| compound | symmetry | case | experiment | functional | result |
|---|---|---|---|---|---|
| TbAlGeTe | P3m1 | temperature: 300, doping: 20 | - | a constant relaxation time in PBEsol with spin-orbit coupling | Seebeck coefficient with 10²⁰ electrons per cm³ at 300 K from the bands alone -51 μV/K; Seebeck coefficient with 10²⁰ holes per cm³ at 300 K from the bands alone 27 μV/K |
| ordered GeTe0.5Se0.5 | R3m | - | - | an independent-particle absorption spectrum (r²SCAN, shifted to HSE06's gap) | electronic permittivity by independent particles 29.01; spread of the onset of absorption between polarisations 0.15 eV; theoretical height of the onset of absorption above the band gap 0.08 eV |
| KTi2TaS6 | P-31m | - | - | r²SCAN+rVV10 | width of the clear window above the lowest plasmon 0.00 eV; width of the hyperbolic range of photon energy 0.65 eV; chroma C* 29; lightness L* 63; redness a* 1; yellowness b* 29 |
| ZnHf(BO3)2 | R-3 | - | - | DFT-HSE06 | theoretical least direct gap 6.66 eV |
| KNa2(BF4)3 | C222 | - | - | r²SCAN+rVV10 | volume 14.8 Å³ per atom |
| MgAl | P4/nmm | - | - | DFT-PBEsol | resistivity at 300 K of a square wire 8 nm wide 10.5 μΩ cm |
| zinc-blende MgS | - | - | - | r²SCAN, for one domain at 0 K | size of the longitudinal piezoelectric coefficient d along c 0.0 pC/N |
| KHCO2 | Cmcm | - | - | r²SCAN, of the electrons alone, at long wavelengths | refractive index 1.478; birefringence 0.171 |
| C15 YFe2 | - | - | - | DFT-PBE | volume 16.0 Å³ per atom |
| Ag3Tl7 | P63mc | - | - | PBEsol, at 300 K with vibrations | volume at 300 K with vibrations by PBEsol 25.58 Å³ per atom |
| BaHI | P4/nmm | - | density 4.8 g/cm³ (PbClF type, 298 K) | rev-vdW-DF2 | density 5.20 g/cm³; energy above competing phases -49 meV/atom |
| RaIF | P4/nmm | temperature: 300 | - | DFT-r2SCAN | lattice thermal conductivity in its best direction at 300 K by the Boltzmann equation in r2SCAN 1.75 W/(m K); lattice thermal conductivity in its worst direction at 300 K by the Boltzmann equation in r2SCAN 0.88 W/(m K); ratio of the best direction's lattice thermal conductivity to the worst's at 300 K by the Boltzmann equation in r2SCAN 2.00; mean lattice thermal conductivity with one isotope of each element at 300 K by the Boltzmann equation in r2SCAN 1.46 W/(m K); mean width of the phonons, as a share of their frequency, at 300 K by the Boltzmann equation in r2SCAN 3.3 %; share of the lattice thermal conductivity that is tunnelling between modes at 300 K by the Boltzmann equation in r2SCAN 6 % |
| Re7Tc2 | R-3m | - | - | DFT-r2SCAN | magnetic moment 0.00 μB per atom |
| Cs2NiSb2 | Cmmm | - | - | r²SCAN+rVV10 | volume 36.1 Å³ per atom |
| ZrNb3 | Cmcm | - | - | DFT-r2SCAN | formation energy 0.08 eV per atom |
| CsHBr2Cl2 | C2/m | - | - | vdW-DF-cx | formation energy -0.94 eV per atom |